r2SCAN predicts that Sr3ZrTi2O9 in Cmmm has a lattice constant a of 5.636 Å, a lattice constant b of 16.91 Å, a lattice constant c of 4.016 Å, a density of 5.151 g/cm³, a mean distance to the nearest neighbour of 2.113 Å and a shortest distance from Ti to its first shell of neighbours of 1.931 Å.
WC predicts that a sheet of GeTe (+1% biaxial strain in its plane) has an electron affinity of 3.50 eV.
r²SCAN+D3(BJ)-ATM predicts that ZrPt3SSe7 in P3m1 (remark: doubtful: it includes the strain energy of another functional's geometry) has a formation energy of -0.76 eV per atom.
MACE-MPA-0 (machine-learned potential) gives BeCaO2 in I-42d an elastic constant C11 of 270.2 GPa, an elastic constant C12 of 84.49 GPa, an elastic constant C13 of 88.96 GPa, an elastic constant C33 of 99.70 GPa and an elastic constant C44 of 71.31 GPa.
PBEsol predicts that NbSiC2 in R3m (-1.5% uniaxial strain along [1-100]) has a density of states within about 0.2 eV of the Fermi level of 0.464 states/eV per atom, a mean Fermi velocity of 3.402 10⁵ m/s, an energy relative to the unstrained cell of 2.945 meV/atom and a uniaxial stress, positive in tension of -4.703 GPa.
rev-vdW-DF2 gives ordered GeS0.25Se0.75 in Pm an electron effective mass of 0.25 electron masses.
LDA predicts that tetragonal PbTiO3 in P4mm (+2.4% uniaxial strain along [110]) has a calculated band gap of 1.57 eV.
rev-vdW-DF2 gives HfSSe in P3m1 a bulk modulus of 36 GPa.